Computed values

formula; system; theory; remark; result
low-cristobalite SiO2(101) with 4.9 F per nm²; etch step (*O)3SiF + CF3(g) → (*O)2SiF• + *OCF3 (CF3• breaking the Si-O back bond, from the O side), 1.63 nm² cell; HSE06-D3(BJ)//r2SCAN+rVV10; "this method missed its lab check on barriers; semilocal DFT tends to lower or remove radicals' barriers"; "activation barrier (from the adsorbed state) 3.53 eV; transition-state energy (relative to the separated reactants) 3.38 eV; overall barrier (largest rise from any state to a later one) 3.53 eV"
pristine Cu(111); "reaction Hf(NMe2)4 → C8H23HfN4* + H* (by C-H scission; Hf(NMe2)4 = tetrakis(dimethylamido)hafnium) at a full inhibitor layer of 1-hexyne (bound by BuCCH → C6H9* + ½ H2; 6.1 per nm²), less one molecule per cell,, 1.48 nm² cell, gas at 10 Pa"; transition-state theory on rev-vdW-DF2//r2SCAN+rVV10; "not checked against measurements; a surface atom is drawn up, over an unknown barrier; from a constrained structure, not a true saddle; with estimated vibrations"; "Arrhenius activation energy of the reaction from the adsorbed state (250 °C) 3.81 eV; log10 of the rate constant of the reaction from the adsorbed state in s⁻¹ (250 °C) -26.8; log10 of the reaction probability per collision (250 °C) -40.1"